First-principles data

Compound, Symmetry, Case, Theory, Cell volume per atom [A^3/atom]
Ba4P2O, No. 64, (001) in-plane biaxial strain of +1%, HSE06, 32.0
Hg5SSeTe3, No. 160, -, HISS, 31.6